Simulation summary

Interstitial Cr (Cr(i)) in HfO2 (hafnium dioxide) (space group P42/nmc, no. 137) was studied in hybrid DFT (HSE06) (remark: this charge state isn't settled), where its nearest-neighbour Cr–O distance, charge state -2 equals 2.03 Å.